Calculated properties

1. YScLi₂Se₄ (P2/m, #10): DD-PBE0 calculated E_g (direct) 2.305 eV
2. Pt2CuZn5 (I4/mmm): r2SCAN meta-GGA mass density 11.83 g/cm³, average nearest-neighbor distance 2.672 Å, length of lattice vector a 5.429 Å, unit cell dimension c 7.434 Å, average nearest-neighbor distance at the 12-coordinate Pt site 2.686 Å